DFT results

Q: What does LDA give for the (11-20) surface of InAlSb2 (R3m) (6.7 Å film)?
A: The electron affinity is 4.89 eV.

Task: estimate the PBE result for Sn replacing As in Li₄Zn₄AsP₃ (No. 215) (substitution level 1/4) (remark: doubtful).
Answer: substitution energy 2.06 eV

Q: What does PBE give for a (112̄0)-oriented surface of Sr₂N (strontium nitride) (No. 166) (5.7 Å thick film)?
A: The calculated band gap is 0.00 eV.

Task: estimate the PBEsol result for InGa₂P₂As (No. 44).
Answer: volume 22.5 Å³/atom

Task: estimate the r2SCAN result for SnSi5N8 (Pm).
Answer: calculated widest gap near the Fermi level 3.560 eV and calculated gap between filled and empty levels 3.560 eV

Task: estimate the MACE-MPA-0 (machine-learned potential) result for neutral Li in an interstitial position in quartz (SiO₂) (No. 154) (27-atom simulation cell, O-rich chemical potentials).
Answer: formation energy -0.75 eV

Task: estimate the PBEsol result for Hg replacing Au (site 4 of 5) in Ag-Au compound Ag₉Au₅ (No. 156) (doped with 20% mercury).
Answer: lattice constant a 2.893 Å, mean distance from the doped site to its 12 nearest neighbours 2.979 Å and change in volume per atom 1.809 %

Q: What does HSE06 give for MgCO₃ (No. 62)?
A: The calculated smallest direct gap is 6.643 eV.

Task: estimate the PBE result for neutral H in an interstitial position in LaSb₂ (lanthanum antimonide) (No. 64) (24 atoms/cell).
Answer: largest shift of a host atom 0.467 Å

Q: What does PW91 give for Cr replacing Ru (site 1 of 3) in Ru₃IrO₈ (ruthenium iridium oxide) (No. 47) (substitution level 1/6)?
A: The density of states within about 0.4 eV of the Fermi level is 0.570 states/eV per atom, the spin polarisation near the Fermi level is 2.36 %, the net spin moment of the cell is 1.472 μB and the largest spin moment on one atom is 2.197 μB.

Q: What does PBEsol give for a (112̄0)-oriented surface of alpha-NaAlO₂ (No. 166) (4.3 Å thick film)?
A: The mean distance to the nearest neighbour is 1.947 Å, the distance between the film's outermost nuclei is 3.438 Å and the shortest distance between two atoms is 1.748 Å.

Q: What does MACE-MPA-0 (machine-learned potential) give for a neutral In vacancy (site 1 of 3) in ordered In₁.₅Ga₀.₅O₃ (No. 146) (40-atom supercell, elemental reference states)?
A: The formation energy is 7.12 eV.

Task: estimate the RPBE result for a (112̄0)-oriented surface of ordered NiSe₀.₅S₀.₅ (No. 187) (5.4 Å thick film) (remark: doubtful: it includes the strain energy of another functional's geometry).
Answer: surface energy 0.45 J/m2

Q: What does PBEsol give for the (11-20) surface of Mn2IrCoGe2 (P-6m2) (4.1 Å film)?
A: The net magnetic moment is 1.24 μB/atom.

Q: What does PBEsol give for a (010)-oriented surface of ordered Ta₀.₇₅Nb₀.₂₅C (No. 12) (4.7 Å thick film)?
A: The density of states within about 0.2 eV of the Fermi level is 0.626 states/eV per atom.

Q: What does PBEsol give for a (110)-oriented surface of Heusler Ru₂TiSn (No. 225) (6.6 Å thick film)?
A: The work function is 4.44 eV.